Simulation summary

Within LDA on r2SCAN+rVV10 geometries, a free-standing ZrO$_2$ slab (parent phase: polar orthorhombic Pca21, orientation: (011), cation layers: 8) (P ∥ c, F⁻(ads) on the P+ face and H⁺(ads) on the P− face, 1 of each per 38 Å² cell) (remark: not checked against measurements) is found to have a surface formation energy (mean of both faces, relative to the crystal and free HF at 0 K) of 1.09 J m⁻², a formation energy relative to monoclinic P21/c bulk and gas-phase HF at 0 K of 363.4 meV per cation and a total energy of the corresponding bulk phase relative to the bulk m-phase (P21/c) of 40.1 meV per cation.
a vacuum-separated HfO$_2$ ($\bar{1}$01) slab containing 8 cation layers and constructed from the monoclinic structure (space group P21/c) (HCl coverage of 3 per 35 Å² on each side) was studied in PBEsol on r2SCAN+rVV10 geometries (remark: not checked against measurements), where its surface formation energy (mean of both faces, relative to the crystal and free HCl at 0 K) equals -0.18 J m⁻², its formation energy relative to monoclinic P21/c bulk and gas-phase HCl at 0 K equals -47.8 meV per cation and its integral adsorption energy per HCl, starting from the uncovered film (negative for exothermic uptake) equals -1.207 eV.